Simulation summary

* MnPtZn2 (221) in No. 225: r2SCAN workfunction 4.13 eV
* GaLaZn (11-24) in No. 194: r2SCAN workfunction 3.30 eV
* Ba2Mg7 (0001) in No. 166: r2SCAN workfunction 2.29 eV
* Ni3Ti2Zn (11-22) in No. 194: r2SCAN workfunction 4.30 eV
* AgNbPd6 (113) in No. 123: r2SCAN workfunction 4.76 eV
* ThPt2Al2 in P4/nmm, (100) surface: r2SCAN workfunction 4.06 eV
* RbPd4S2 in Cmmm, (010) surface: r2SCAN workfunction 1.26 eV
* BNiTa (150) in No. 63, non-spin-polarized: r2SCAN workfunction 4.68 eV
* Ge3Ni5 (101) in No. 15, non-spin-polarized: r2SCAN workfunction 4.91 eV
* AsNb5Si2 (001) in No. 140: r²SCAN+rVV10 workfunction 4.16 eV
* MnPt2Ta (101) in No. 123: r2SCAN workfunction 4.55 eV
* Y4CdS2 in Cmcm, (130) surface: PBEsol workfunction 3.26 eV
* As2Li4Y (10-11) in No. 166: r2SCAN workfunction 1.66 eV
* SSbSc2 (102) in No. 62: r2SCAN workfunction 3.48 eV
* In4SbTe3 (100) in No. 139: r²SCAN+rVV10 workfunction 4.45 eV
* Cr2Rh3 (510) in No. 63: r²SCAN+rVV10 workfunction 4.62 eV
* InNiO3 (121) in No. 62: r2SCAN workfunction 6.18 eV
* FeSi-type RhSn (110): r2SCAN workfunction 4.65 eV
* Nb3Be2B4 in C2/m, (310) surface: r2SCAN workfunction 4.47 eV
* BiO2Sm2 (001) in No. 139: r²SCAN+rVV10 workfunction 5.39 eV
* C2Cr2V (011) in No. 63: r²SCAN+rVV10 workfunction 4.07 eV
* CaPd2Cu3 in P6/mmm, (20-21) surface: r2SCAN workfunction 3.77 eV
* ReSi in P213, (201) surface: PBEsol workfunction 4.85 eV
* CN5Ti6 (131) in No. 12: r2SCAN workfunction 2.92 eV
* CsCl-type CoSi (110) in No. 221: r2SCAN workfunction 4.86 eV; vs experiment: CoSi (P213): work function = 4.87 eV (polycrystal)
* BFe2Ni (021) in No. 62: r2SCAN workfunction 4.65 eV
* ZnSiBi2 in I-42d, (102) surface: r2SCAN workfunction 4.20 eV
* Pd3Te8 (11-20) in No. 148: r2SCAN workfunction 4.79 eV
* AgCa2Pd (102) in No. 123: r2SCAN workfunction 2.78 eV
* GdMg2Rh in Cmcm, (010) surface: r2SCAN workfunction 2.87 eV
* Pd2Si4Th3 (001) in No. 12: r2SCAN workfunction 3.85 eV
* C2Nb3 (01-18) in No. 166: r2SCAN workfunction 3.59 eV